Simulation summary

## orthorhombic AuTlGa in Imma, #74
PET-OMAD-S (machine-learned potential) results
E_form: -0.04 eV atom⁻¹

## monoclinic SnGeO4 in P2/c, #13, neutral vacant O site (VO) (next to 1 Ge and 2 Sn), 24-atom cell
B3LYP results
theoretical largest Eg near the Fermi energy: 2.848 eV
theoretical E_LUMO − E_HOMO: 2.848 eV

## Sn3Se2S4, substitutional Zr on the Sn site (ZrSn) (site 1 of 2) in a sheet, 1 in 12
DFT (r2SCAN) results
EA: 5.54 eV

## 2H delafossite CuGaO2, neutral vacant Ga site (VGa), 32-atom cell, from the pure elements
PBEsol+D3(BJ) results
remark: doubtful: it includes the strain energy of another functional's geometry
E_form: 7.67 eV